Simulation summary

TlYF$_{6}$ [Amm2, No. 38] (ion: F, by: vacancy) was studied in the learned potential PET-MAD (on structures that it relaxed and DFT didn't), where its F vacancy migration barrier from a machine-learned potential equals 0.15 eV and its activation energy for fluorine migration in all three dimensions by the vacancy mechanism, from a machine-learned interatomic potential equals 0.23 eV.